With r²SCAN, we obtain for C_i in cubic diamond (carbon) (charge state -2) (remark: such values missed their lab check) an initial-state C 1s binding-energy shift from the perfect crystal (mean over 2 atoms 2.1 Å from the defect's centre) of -1.73 eV, an initial-state C 1s binding-energy shift from the perfect crystal (one atom 2.3 Å from the defect's centre) of -1.24 eV, an initial-state C 1s binding-energy shift from the perfect crystal (one atom 2.4 Å from the defect's centre, the lower in value of 2 sorts there) of -2.42 eV, an initial-state C 1s binding-energy shift from the perfect crystal (mean over 2 atoms 2.4 Å from the defect's centre, the higher in value of 2 sorts there) of -1.31 eV, an initial-state C 1s binding-energy shift from the perfect crystal (mean over 2 atoms 2.5 Å from the defect's centre, the lower in value of 2 sorts there) of -1.56 eV and an initial-state C 1s binding-energy shift from the perfect crystal (mean over 2 atoms 2.5 Å from the defect's centre, the higher in value of 2 sorts there) of -1.15 eV.
With r²SCAN, we obtain for Zn_Si in 4H-carborundum (4H host, defect of charge -2 at the Si site having 4 C atoms between 1.89 and 1.90 Å away) (remark: such values missed their lab check) an initial-state C 1s binding-energy shift from the perfect crystal (mean over 4 atoms 2.0 Å from the defect's centre) of -1.71 eV.